ZrGeSeTe3 (Cmc2_1) / PET-MAD-S 1.6+D3(BJ) (machine-learned potential) / lowest optical phonon at the zone centre (negative if imaginary): 42.69 cm⁻¹
Zr2PS2 (R-3m), 2D form, 1 layer thick / r2SCAN+D3(BJ) / density of states within about 0.2 eV of the Fermi level: 0.368 states/eV per atom
LaPd6In (P4/mmm), neutral V_La, calculated in a cell of 32 atoms / LDA / calculated gap between filled and empty levels: 0.000 eV
Sr2HfSnO6 (P2_1/c), neutral V_Sr, calculated in a cell of 40 atoms / optPBE-vdW / net spin moment of the cell: 1.979 μB / largest spin moment on one atom: 0.133 μB
Ga3AlP4 (P-1), neutral V_Ga (site 3 of 3), calculated in a cell of 32 atoms / PBEsol+D3(BJ) (remark: doubtful: the moment doesn't fit the electron count, so bands are partly filled on this k-mesh) / net spin moment of the cell: 0.566 μB / largest spin moment on one atom: 0.066 μB
Ba3SiO5 (I4/mcm), Lu_Ba (8-fold site), 1/12 substitution / HSE06 / calculated widest gap near the Fermi level: 3.101 eV / calculated gap between filled and empty levels: 1.154 eV / net spin moment of the cell: 1 μB / largest spin moment on one atom: 0.247 μB
Ag2GeS3 (Cm), Pb_Ag, 1/12 substitution / PET-OMat-S (machine-learned potential) / substitution energy: -0.03 eV
YGa6AlN8 (P-42m), neutral Al-on-Ga antisite (site 1 of 3), 32-atom cell, from the pure elements / mBEEF (remark: doubtful: it includes the strain energy of another functional's geometry) / formation energy: -1.97 eV
Ag2CdSnSe4 (Pm), Al substituting for Cd, 1 in 4 / r2SCAN+D3(BJ) / calculated gap between filled and empty levels: 0.000 eV
monoclinic La2MnNiO6, neutral V_O (site 1 of 3), 40-atom supercell, elemental reference states / r2SCAN / formation energy: 4.17 eV
Sc2Cu2Bi (P4/mbm), neutral Cu vacancy, 30-atom cell, from the pure elements / GAM (remark: doubtful: it includes the strain energy of another functional's geometry) / formation energy: 0.73 eV
CaSb(11-20) (P6_3/mmc), slab thickness = 14.2 Å / r2SCAN (remark: doubtful) / work function: 3.78 eV
RuCoNi2Si8 (I4/mmm), neutral Ni_Si (site 2 of 2), 24-atom supercell, elemental reference states / optB88-vdW (remark: doubtful: it includes the strain energy of another functional's geometry) / formation energy: 0.48 eV
CrPd3Au2 (P2/m), Ag_Pd (next to 6 Au, 2 Cr and 4 Pd), 1/12 substitution / HSE06 / density of states within about 0.4 eV of the Fermi level: 0.318 states/eV per atom / net spin moment of the cell: 0.000 μB / largest spin moment on one atom: 3.873 μB
La2YIn3Te6(010) (C2/m), slab thickness = 13.3 Å / HSE06 / electron affinity: 2.91 eV
Pt5NiCu4(110) (P4/mmm), slab thickness = 3.8 Å / r2SCAN / calculated band gap: 0.00 eV
IrAsTe(010) (Pca2_1), slab thickness = 6.2 Å / HSE06 / calculated band gap: 1.46 eV
TaFeGe (P6_3mc), Mo_Ta, 1/12 substitution / PBEsol / substitution energy: 0.63 eV
TiCu2 (P6/mmm), Mg_Ti, 1/9 substitution / PBEsol / substitution energy: 1.15 eV
La3Fe2B2N3 (I4/mmm), (100) surface, 3.6 Å film / PBEsol / net magnetic moment: 0.38 μB/atom
Zr2TiN(11-20) (P6_3/mmc), slab thickness = 4.8 Å / PBEsol / density of states within about 0.2 eV of the Fermi level: 1.260 states/eV per atom
cubic CaSiO3 perovskite (Pm-3m), Rh_Ca, 1/8 substitution / PBEsol / net spin moment of the cell: 3 μB / largest spin moment on one atom: 2.159 μB
Cu2HgSiSe4 (Pmn2_1), Ge_Si, 1/4 substitution / HSE06 / calculated widest gap near the Fermi level: 0.937 eV / calculated gap between filled and empty levels: 0.937 eV
Mg2HfIn (P4/mmm), Cd_In, 1/8 substitution / N12 / substitution energy: 0.53 eV
Sr3MgV2O9 (P-3m1), Mo_V, 1/6 substitution / r2SCAN / calculated widest gap near the Fermi level: 1.612 eV / calculated gap between filled and empty levels: 0.000 eV
Pd3B (Pnma), Cu_Pd (13-fold site), 1/24 substitution / r2SCAN+SOC / density of states within about 0.4 eV of the Fermi level: 0.358 states/eV per atom
Hf2CuAgGe4 (P-4m2) / GAM / density of states within about 0.4 eV of the Fermi level: 0.349 states/eV per atom
ZnSnSb2 (I-42d) / r2SCAN / volume: 31.6 Å³/atom
BaFe2Al9 (P6/mmm), neutral V_Al (10-fold site), 24-atom supercell, elemental reference states / PBEsol / formation energy: 2.18 eV
TiTaMoIr, slab cut parallel to the (110) plane, thickness ~9 Å, Rh replacing the outermost Ir atoms / HSE06 / calculated band gap: 0.00 eV
Hg3Zn2Te5(100) (Imm2), slab thickness = 8.9 Å / HSE06 / mean distance to the nearest neighbour: 2.675 Å / distance between the film's outermost nuclei: 7.293 Å / shortest distance between two atoms: 2.600 Å
CaLa2SnO (P4/mmm) / MS-B86bl / density of states within about 0.4 eV of the Fermi level: 0.731 states/eV per atom